Computed values

crystal  symmetry  case  method  remark  result
aqueous oxidation of the Si-H bond of Si(SiH3)3-H (a cluster model of silicon) by H2O2 with HCl  -  microsolvated by 3 additional waters, 1 M etchant with its components preassociated, oxidation in a single step  ωB97M-V/C-PCM//B3LYP-D4  this method missed its lab check; the change with temperature is unreliable; probably too high, as this functional overestimates saddles with a long O-O bond  log10 of the Eyring rate per bond in s⁻¹ (80 °C, 1 mol/L of preassociated etchant) -9.0
clean (110) surface of tungsten  -  reaction HfI4 → HfI3* + I* at a full inhibitor layer of butanal (bound by butanal → C4H7O* + ½ H2; 4.0 per nm²), 1.48 nm² surface unit cell  rev-vdW-DF2//r2SCAN+rVV10  not checked against measurements; from a constrained structure, not a true saddle; the inhibitors move aside, over an unknown barrier  transition-state energy (relative to the separated reactants) 1.64 eV; activation barrier (from the adsorbed state) 1.98 eV; shift of the transition-state energy by the inhibitor (inhibited less uninhibited surface, each at its best site) 6.34 eV
low-density non-crystalline InGaZnO4 (mass density 5.24 g/cm³)  -  O atom (neighbours Ga at 1.94 Å (which has 3 O), Zn at 1.95 Å (4 O), In at 2.04 Å (5 O); 2.61 Å from the defect) at an O vacancy holding one H (charge -1; as H on metal; the missing O was bonded to 2 Ga and 1 Zn; nearest metals Ga at 1.4 Å, Ga at 1.4 Å, Zn at 1.9 Å, Ga at 3.8 Å and In at 3.8 Å)  r2SCAN  such values missed their lab check; a learned potential made the glass; metals trap two of the electrons, and in HSE06 such forms are almost never as stable as charge +1  quadrupole coupling C_Q of ¹⁷O 5.34 MHz; field-gradient asymmetry η 0.54
Br/Si(100)-(2×1) (two Br per dimer, one on each atom)  -  one impact of a neutral 15 eV Ar atom, incident along the normal, aimed at a point 0.1 Å from the middle of the widest gap between the top atoms, on a line that passes 1.90 Å from Si 1.2 Å below the top and 0.15 Å from Si 2.5 Å below the top, slab at 0 K, depths below the host's highest atom, negative above it  r2SCAN molecular dynamics  the total energy wasn't well conserved; one trajectory, not a mean  kinetic energy of the projectile (at 49 fs) 13.30 eV; kinetic energy of the projectile (at 57.1 fs) 12.98 eV; kinetic energy of the projectile (at 76.8 fs) 3.54 eV; kinetic energy of the projectile (at 121.8 fs) 0.19 eV; kinetic energy of the projectile (at 289.8 fs) 0.11 eV; kinetic energy of the projectile (at 493.5 fs) 0.16 eV
gas-phase dissociative ionization e⁻ + AlMe2(NH2) → AlMe2⁺ + NH2 + 2 e⁻  -  -  r2SCAN-D4//ωB97X-D3(BJ)  not checked against measurements  thermochemical threshold energy at 0 K 10.70 eV
gas-phase dissociative electron attachment e⁻ + Mo(C2Me2)(CO)4 → Mo(C2Me2)(CO)3⁻ + CO  -  C2Me2: 2-butyne  PBE0-D3(BJ)//ωB97X-D3(BJ)  not checked against measurements  thermochemical threshold energy at 0 K -0.01 eV
Cu3Au-type Ir3Nb  -  structure optimized with r2SCAN  LAK  -  product ρλ of resistivity and mean free path (constant mean free path) 13.5 ×10⁻¹⁶ Ω m²
amorphous indium gallium oxide with an atomic In:Ga ratio of 1:5  -  O atom (bonded to 3 Ga at 1.88 to 1.95 Å) (the lower in coupling of 2 such), quenched, defect-free, sample ID 2  r2SCAN  such values missed their lab check; a learned potential made the glass  quadrupole coupling C_Q of ¹⁷O 4.26 MHz; field-gradient asymmetry η 0.47
RuO2(a) → RuO(a) + O(a) on the Ru(0001) surface with a preadsorbed carbon density of 3.9 atoms/nm²  -  1.02 nm² surface supercell  r2SCAN+rVV10//rev-vdW-DF2  the same calculation in rev-vdW-DF2 missed its lab check on clean surfaces' barriers; the search may have missed a lower arrangement of the layer; any barrier to entering the layer is left out  energy of the transition state relative to the gas-phase reactant -4.58 eV
Ta  Im-3m  Zr on Ta's site  r2SCAN  -  relaxation volume (216-site supercell) 4.1 Å³; distance from the defect atom to the nearest Ta atom 2.92 Å; Bader charge of the Zr defect atom 0.96 e
gas-phase reaction Ni(CO)3(py) → Ni(CO)2(py) + CO  -  py: pyridine  PBE0-D3(BJ)  -  Ni-C distance to the leaving ligand in the reactant 1.782 Å; total Wiberg-Mayer bond order to the leaving ligand 0.70; relaxed force constant of the bond that breaks 243 N/m; Bader charge on the leaving ligand in the reactant -0.20 e; electronic dissociation energy to unrelaxed fragments 176 kJ/mol
gaseous TiF2⁻  -  doublet, anion of: titanium difluoride  r2SCAN-D4//ωB97X-D3(BJ)  -  electronic energy of the quartet relative to the doublet 0.09 eV